First-principles data

Mg2In2Sn3 in Cmmm; r²SCAN; ε″ (interband, 0.5 eV): 190; ε″ (interband, 0.75 eV): 111; ε″ (interband, 1 eV): 60; ε″ (interband, 1.25 eV): 46; ε″ (interband, 1.5 eV): 35; ε″ (interband, 2 eV): 23
HfNi2Ti in R-3m; r²SCAN; ε″ (interband, 0.5 eV): 76; ε″ (interband, 0.75 eV): 57; ε″ (interband, 1 eV): 29; ε″ (interband, 1.25 eV): 34; ε″ (interband, 1.5 eV): 23; ε″ (interband, 2 eV): 23